Simulation summary

## Ba3Al12S20 (space group P21), (100) surface
r2SCAN meta-GGA results
r2SCAN molecular adsorption energy of NH3: -1.65 eV

## Li8Ga (space group I4/mmm), (101) face
r2SCAN meta-GGA results
vacuum work function: 2.91 eV